First-principles data

Ru(0001) with 0.25 ML of O in hcp hollows, (2×2), band of the C-C stretch of CH3 bonded to C (mixed with the skeletal bend at C bonded to three C and Pt; skeletal bend at Pt bonded to seven C and two Ru; one mode per cell) at the reacting site after the step Pt(MeCp)Me3 → Pt(MeCp)Me2* + Me*, cell area 1.0 nm²; PBEsol (remark: such values missed their lab check in r2SCAN+rVV10; the product may have lower forms); band position (harmonic approximation) 621 cm⁻¹
wurtzite-phase ZnO(10-10), clean, band of the antisymmetric Zn-O stretch of O bonded to Mo and three Zn (mixed with the antisymmetric Mo-O stretch of O bonded to Mo and three Zn; the higher in wavenumber of 2 such; one mode per cell) at the reacting site after the step MoO2Cl2 → MoO2Cl* + Cl*, cell area 1.3 nm²; rev-vdW-DF2 (remark: such values missed their lab check in r2SCAN+rVV10; the product may have lower forms; less sure, as it couples to atoms that were held); band position (harmonic approximation) 469 cm⁻¹
amorphous SiO2 with 4.1 OH per nm², band of the antisymmetric C-H stretch of CH3 bonded to O (6 modes per cell) at the reacting site after the step O-H* + Si(nPr)(OMe)3 → O-Si(OMe)3* + C3H8, 1.5 nm² cell; r2SCAN+rVV10 (remark: such values missed their lab check in r2SCAN+rVV10; one small patch, and a learned potential made the glass; the product may have lower forms); intensity-weighted band center in the harmonic approximation 3098 cm⁻¹; ν_anh (Morse estimate) 2969 cm⁻¹; ω_harm (D in place of H) 2299 cm⁻¹
alpha-quartz GeO2 (P3_121, no. 152), hafnium at the germanium position complexed with phosphorus at the germanium position (Hf_Ge–P_Ge), charge +1, C1 symmetry, local vibrational mode: the 5th highest of 9, in a phonon gap; r2SCAN (remark: its lab check passed, but had no case like this); harmonic wavenumber ν̃ 671 cm⁻¹